First-principles data

At the r2SCAN meta-GGA level, Co4Ni5 (I4/mmm) shows an average volume per atom of 11 Å3/atom.
According to r2SCAN+D4, monoclinic W26S53 (No. 6) has a net magnetization of 0.0 μB/atom.
At the HSE06 hybrid DFT level, triclinic Be2B6O11 (No. 1) shows a calculated E_g (direct) of 8.85 eV.
According to r2SCAN meta-GGA, YVCo3 (P-6m2) has an average volume per atom of 14 Å3/atom.
According to r2SCAN+U, monoclinic CrRh3O6 (No. 13) has an average volume per atom of 10 Å3/atom.
According to r2SCAN meta-GGA, In3Ge2 (P2/m) has a formation energy from the elements of 0.1 eV atom⁻¹.
According to r2SCAN+rVV10, tetragonal Ba2Mn2BeAs2Te2 (No. 115) has a formation energy from the elements of -1.1 eV atom⁻¹.
According to r2SCAN+rVV10, monoclinic Ni3PdSb3 (No. 11) has an average volume per atom of 17 Å3/atom.
According to r2SCAN meta-GGA, Li11Ni13O32 (R32) has a mass density of 4.43 g/cm³, a ΔE vs. competing phases of 23 meV per atom, an atomisation energy per atom of 4.37 eV atom⁻¹ and a total density of states (TDOS) at E_F of 0.18 per eV per atom.
At the r2SCAN+U+rVV10 level, orthorhombic MnRhO2(SeO3) (No. 33) shows a mass density of 6.11 g/cm³ and a ΔE vs. competing phases of 105 meV per atom.
According to r2SCAN+rVV10, monoclinic Zr2PtSb4 (No. 11) has a formation energy from the elements of -0.7 eV atom⁻¹.
At the HSE06+D3 level, orthorhombic ScSbS3 (No. 62) shows a calculated E_g (direct) of 2.05 eV, a mass density of 4.40 g/cm³ and a ΔE vs. competing phases of 38 meV per atom.
At the r2SCAN meta-GGA level, InAlO (P21/c) shows a calculated VBM–CBM gap of 0.0 eV.
According to r2SCAN+rVV10, monoclinic GaC (No. 5) has a formation energy from the elements of 0.0 eV atom⁻¹.
According to PET-MAD, harmonic, on a structure that the potential relaxed and DFT didn't, monoclinic MgSc3GeN5 (No. 6) has a lowest Γ-point optical phonon frequency from a machine-learned potential (negative if imaginary) of -107 1/cm, a highest Γ-point phonon frequency without LO-TO splitting (machine-learning potential) of 838 1/cm, a minimum phonon frequency over cell-doubling q-points with a machine-learned interatomic potential (negative values denote imaginary frequencies) of -107 1/cm, an imaginary soft-mode frequency from an ML potential (most negative value, 0 if none) of -107 1/cm and a maximum phonon frequency (machine-learning potential) of 838 1/cm.
According to r2SCAN meta-GGA, cubic Th2IrCd (No. 225) has a net magnetization of 0.0 μB/atom.
At the r2SCAN meta-GGA level, NaV3O6 (P-6) (remark: the magnetic order is undecided) shows a largest atomic magnetic moment of 1.18 μB, a saturation magnetization of 0.45 T and an absolute DOS spin polarization at E_F of 100 %.
At the r2SCAN+DMFT at 600 K with a fixed double counting level, YMn4Al8 (I4/mmm) (double counting: fixed, kelvin: 600) shows a DMFT magnetic-ion character of the band-edge states (lesser of the two edge values, 0 if there is no gap or a broad band defines it) of 0.00 %.
At the r2SCAN meta-GGA level, orthorhombic Ti6MnGe (No. 59) shows a mass density of 5.24 g/cm³, a ΔE vs. competing phases of 56 meV per atom, an atomisation energy per atom of 4.63 eV atom⁻¹ and a total density of states (TDOS) at E_F of 0.76 per eV per atom.
At the r2SCAN+rVV10 level, monoclinic YAu3P2 (No. 8) shows a formation energy from the elements of -0.6 eV atom⁻¹.
According to r2SCAN meta-GGA, tetragonal Fe4Co4PtGa (No. 123) has a compression modulus of 191 GPa.
According to PET-OMat, harmonic, on a structure that the potential relaxed and DFT didn't, monoclinic SrScO (No. 10) has a lowest Γ-point optical phonon frequency from a machine-learned potential (negative if imaginary) of 9 1/cm, a highest Γ-point phonon frequency without LO-TO splitting (machine-learning potential) of 474 1/cm, a minimum phonon frequency over cell-doubling q-points with a machine-learned interatomic potential (negative values denote imaginary frequencies) of 5 1/cm, an imaginary soft-mode frequency from an ML potential (most negative value, 0 if none) of 0 1/cm, a maximum phonon frequency (machine-learning potential) of 475 1/cm and a ⟨ω_ph⟩ (ML potential) of 221 1/cm.
At the r2SCAN meta-GGA level, triclinic MoCu3 (No. 2) shows an average volume per atom of 13 Å3/atom.
At the r2SCAN meta-GGA level, orthorhombic Ru3Sn (No. 59) shows an average volume per atom of 15 Å3/atom.